{"compound": "alpha-SnO", "space_group": "P4/nmm", "system": "Mo on Sn's site", "method": "DFT-HSE06", "nearest-neighbor Mo-O distance (charge state +1) [Å]": 1.95, "Mo dopant offset from the lattice site at q = +1 [Å]": 0.34, "nearest-neighbor Mo-O distance (charge state 0) [Å]": 2.08, "Mo dopant offset from the lattice site at q = 0 [Å]": 0.45}
{"compound": "YAG (Al5Y3O12)", "space_group": "Ia-3d, No. 230", "system": "Mo at an interstitial site", "method": "DD-RSH-CAM", "nearest-neighbor Mo-O distance (charge state 0) [Å]": 2.17}
{"compound": "cubic Dy2O3", "system": "Mo at an interstitial site", "method": "DD-RSH-CAM", "nearest-neighbor Mo-O distance (charge state 0) [Å]": 2.29}
{"compound": "cubic Sc2O3", "space_group": "Ia-3", "system": "Mo on Sc's site, on the 8a site with 6 O neighbours at a mean 2.12 Å", "method": "DFT-HSE06", "nearest-neighbor Mo-O distance (charge state +3) [Å]": 1.91, "Mo dopant offset from the lattice site at q = +3 [Å]": 0.00, "nearest-neighbor Mo-O distance (charge state +2) [Å]": 1.97, "Mo dopant offset from the lattice site at q = +2 [Å]": 0.00, "nearest-neighbor Mo-O distance (charge state +1) [Å]": 2.02, "Mo dopant offset from the lattice site at q = +1 [Å]": 0.00}
{"compound": "wurtzite BeO", "space_group": "P6_3mc, No. 186", "system": "Mo at the Be position", "method": "DFT-r2SCAN", "remark": "this charge state isn't settled", "nearest-neighbor Mo-O distance (charge state +1) [Å]": 1.88, "Mo dopant offset from the lattice site at q = +1 [Å]": 0.29, "nearest-neighbor Mo-O distance (charge state 0) [Å]": 1.96, "Mo dopant offset from the lattice site at q = 0 [Å]": 0.35, "nearest-neighbor Mo-O distance (charge state -4) [Å]": 2.02, "Mo dopant offset from the lattice site at q = -4 [Å]": 0.24}
{"compound": "cubic Y2O3", "space_group": "Ia-3", "system": "Mo on Y's site, on the 8a site with 6 O neighbours at a mean 2.28 Å", "method": "DFT-HSE06", "nearest-neighbor Mo-O distance (charge state -1) [Å]": 2.21, "Mo dopant offset from the lattice site at q = -1 [Å]": 0.15}
{"compound": "B-Ta2O5", "system": "Mo at an interstitial site", "method": "DFT-r2SCAN", "nearest-neighbor Mo-O distance (charge state 0) [Å]": 2.08}
{"compound": "HfSiO4", "space_group": "I41/amd", "system": "Mo on Hf's site", "method": "DD-RSH-CAM", "nearest-neighbor Mo-O distance (charge state +2) [Å]": 1.96, "Mo dopant offset from the lattice site at q = +2 [Å]": 0.00, "nearest-neighbor Mo-O distance (charge state +1) [Å]": 2.06, "Mo dopant offset from the lattice site at q = +1 [Å]": 0.00, "nearest-neighbor Mo-O distance (charge state 0) [Å]": 2.04, "Mo dopant offset from the lattice site at q = 0 [Å]": 0.19}
{"compound": "MgAl2O4 spinel", "space_group": "Fd-3m", "system": "Mo on Mg's site", "method": "DD-RSH-CAM", "nearest-neighbor Mo-O distance (charge state +1) [Å]": 1.99, "Mo dopant offset from the lattice site at q = +1 [Å]": 0.01, "nearest-neighbor Mo-O distance (charge state 0) [Å]": 2.04, "Mo dopant offset from the lattice site at q = 0 [Å]": 0.19, "nearest-neighbor Mo-O distance (charge state -1) [Å]": 2.09, "Mo dopant offset from the lattice site at q = -1 [Å]": 0.17}
{"compound": "ferroelectric LiTaO3", "space_group": "R3c", "system": "Mo on Ta's site", "method": "DD-RSH-CAM", "remark": "this charge state isn't settled", "nearest-neighbor Mo-O distance (charge state +1) [Å]": 1.78, "Mo dopant offset from the lattice site at q = +1 [Å]": 0.03, "nearest-neighbor Mo-O distance (charge state 0) [Å]": 1.78, "Mo dopant offset from the lattice site at q = 0 [Å]": 0.04, "nearest-neighbor Mo-O distance (charge state -1) [Å]": 1.94, "Mo dopant offset from the lattice site at q = -1 [Å]": 0.06}
{"compound": "tetragonal BaTiO3", "space_group": "P4mm", "system": "Mo on Ti's site", "method": "DD-RSH-CAM", "remark": "the perfect host is probably unstable at 0 K", "nearest-neighbor Mo-O distance (charge state -3) [Å]": 2.07, "Mo dopant offset from the lattice site at q = -3 [Å]": 0.12}